Calculations on the reaction NH2* + Hhfac → hfac* + NH3 (Hhfac = hexafluoroacetylacetone (enol)) on amorphous Si3N4 surface with 4.3 NH2 nm⁻² and 4.3 NH nm⁻² (surface cell area 1.16 nm²) with HSE06-D3(BJ)//r2SCAN+rVV10 (remark: r2SCAN+rVV10 missed its lab check on barriers; a lower path may exist; its edge-sharing tetrahedra may be unusually reactive; one patch of a glass that a learned potential made; the slab has a lower form) yield an activation barrier from the adsorbed state of 0.76 eV and a transition-state energy referenced to the reactants at infinite separation of 0.01 eV. With harmonic transition-state theory on r2SCAN+rVV10//rev-vdW-DF2, we obtain for the reaction Ru(C6H6)(chd)* → Ru(C6H6)* + chd* on Ru(0001) precovered with 5.0 O per nm² (1.59 nm² cell, chd: 1,3-cyclohexadiene) (remark: the same calculation in rev-vdW-DF2 missed its lab check on clean surfaces' barriers; the path may rise further; only an estimate, as no saddle converged; may be too fast, as any rise to the separated fragments isn't counted) a log10 of the rate constant of the forward reaction in s⁻¹ at 200 °C of 0.2, a log10 of the rate constant of the forward reaction in s⁻¹ at 300 °C of 2.3 and a log10 of the rate constant of the forward reaction in s⁻¹ at 400 °C of 3.7. Calculations on a slab model of the monoclinic HfO2 (-111) surface (P21/c, free-standing, 5 cation layers) (H2O adsorbed on both faces, 4 per 44 Å² on each) with r2SCAN+rVV10 (remark: not checked against measurements; some molecules are loosely bound and turn easily; sensitive to the arrangement of H; the k-mesh can miss a band edge) yield a χ (from bulk CBM, face with higher E_vac) of 0.92 eV and a χ (bulk CBM, lower-E_vac side) of 0.86 eV. With LAK on r2SCAN geometries, we obtain for an O atom (bonded to 4 In; to 3 In without the defect; 3.67 Å from the defect) at an O vacancy holding one H (charge -1; as H on metal; the missing O was bonded to 1 In and 2 Ga; nearest metals Ga at 1.8 Å, In at 2.0 Å, Ga at 2.7 Å, Ga at 3.0 Å and Ga at 3.5 Å) in amorphous InGaO_x (In/Ga = 3/1) (remark: such values missed their lab check; a learned potential made the glass; it may ionize in a larger cell; metals trap two of the electrons, and in HSE06 such forms are almost never as stable as charge +1) an oxygen-17 quadrupolar coupling C_Q of -2.24 MHz. With r2SCAN meta-GGA, we obtain for an O atom (bonded to 1 In and 3 Zn; 3.22 Å from the defect) at interstitial H (charge -1; as H on metal; nearest metals Zn at 1.8 Å, In at 2.0 Å, Zn at 2.1 Å, Ga at 3.1 Å and Ga at 3.4 Å) in amorphous phase of InGaZnO4 (3 K/ps quench) (remark: such values missed their lab check; a learned potential made the glass; usually not the lowest form at this charge; includes a lasting rearrangement of the glass) an oxygen-17 quadrupolar coupling C_Q of -0.97 MHz and an electric field gradient asymmetry parameter of 0.78. With rev-vdW-DF2, we obtain for an ordered monolayer of the sulfonic acid C18H38O3S (R-SO3H → RSO3* + ½ H2, R = octadecyl) on bare (0001)-oriented cobalt surface (packing density 4.76 molecules/nm², 1 per supercell) (remark: not checked against measurements; uncertain by about 0.2 μB) a coating-induced spin moment change of the ferromagnetic slab of 0.0 μB per molecule. With LC-ωPBE-D3(BJ)/SMD//B3LYP-D4 with no outer waters and a literature proton hydration energy, we obtain for the formation of the [SnF2(OH)]⁻ anion by H⁺ release from aqueous [SnF2(H2O)] (remark: the same calculation in ωB97M-V/SMD missed its lab check; the method's mean absolute error on like measurements is 4.1 log units) a dissociation constant (pKa, 25 °C) of 6.3. Calculations on the surface formed by adsorbing HCl on bare rutile TiO2(110) at an areal density of 5.2 nm⁻² (1.15 nm² supercell) with HSE06//r2SCAN+rVV10 (remark: a rebuilt layer, which a real surface needn't reach; sensitive to the slab's thickness) yield a surface-modification-induced change in vacuum level relative to the electrostatic potential at the slab center of 0.49 eV. Calculations on gaseous Zn(SiMe3)2 (name: bis(trimethylsilyl)zinc) with ωB97X-D3(BJ) yield a net atomic charge of zinc in the Hirshfeld scheme of 0.29 e and a Hirshfeld charge on each trimethylsilyl ligand of -0.14 e. With HSE06+rVV10 on r2SCAN+rVV10 geometries, we obtain for Pt adatom on free-standing 1L 1H-WSe2 with a V_W + 3V_Se defect complex of adjacent sites, cut from the upper face (remark: the same calculation in r2SCAN+rVV10 missed its lab check) a depth of the deepest binding site below the free-atom energy (positive if bound) of 6.48 eV and a ΔE at the most stable site, relative to an adatom on the defect-free sheet of -3.90 eV. Calculations on [Cu(C2H3O2)2]- in aqueous media (linear, singlet, ligand bound by 2 carboxyl O; ligand, in any protonation state: acetate) with B3LYP-D4/C-PCM with no outer waters yield a highest harmonic frequency of 3160 cm-1. With r2SCAN+rVV10, we obtain for SiH4 adsorbed on Ge(100)-(2×1), with one Cl on each dimer atom (coverage 0.78 per nm², intact) a closest nonbonded contact between adsorbate Si and surface Cl of 3.65 angstrom and a largest Δr(Si–H) upon adsorption of 0.002 angstrom. Calculations on an In atom (bonded to 5 O and 1 H; to 6 O without the defect; 1.84 Å from the defect) at an O vacancy holding two H (charge 0; as two H on metals; the missing O was bonded to 4 In and 1 Zn; nearest metals Zn at 1.7 Å, In at 2.4 Å, In at 2.6 Å, In at 2.7 Å and In at 2.7 Å) in amorphous InZnO_x (In/Zn = 5/1) with r2SCAN meta-GGA (remark: not checked against measurements; a learned potential made the glass; with the core hole its sign may differ) yield an In 1s binding energy shift in the initial-state approximation, relative to the In mean in the pristine film of -0.06 eV and a change in the atom's initial-state In 1s binding energy on introducing the defect of 0.05 eV. Calculations on reacted hexafluoroacetylacetone (enol) (split into C5HF6O2 (on Ga and O) and H (on O)) on beta-Ga2O3 (010) (clean surface) (areal coverage of 0.73 per square nanometer) with r2SCAN on r2SCAN+rVV10 geometries (remark: the surface is metastable, as it has a lower form; other products may be lower) yield a change in vacuum level on adsorption (after minus before) of 0.11 eV. With r2SCAN+rVV10, we obtain for a C atom (in CF; bonded to F, and to O and Al of the surface) of reacted CF2 (split into CF (on Al and O) and F (on Al)) on clean α-Al2O3(0001) (areal coverage of 0.73 per square nanometer) (remark: other products may be lower) a C–F bond length of 1.31 angstrom, a C(adsorbate)-O(surface) bond distance of 1.29 angstrom, a C(adsorbate)-Al(surface) bond distance of 2.19 angstrom and a Δz above the uppermost heavy atom of the adsorbate-free surface of 1.3 angstrom. With PBEsol + Boltzmann transport, we obtain for Al-terminated L12 Al3Sc(100) with 15.7 O atoms per nm², deposited at random and annealed (averaged over 2 independent structures, in-plane cell area 134 Å²) (remark: the same calculation in r2SCAN missed its lab check on pure metals) a surface diffuseness 1 − p (0 = fully specular) of 0.599 and a slope of film resistivity versus inverse thickness per surface, thick-film limit of 15.94 μΩ cm nm.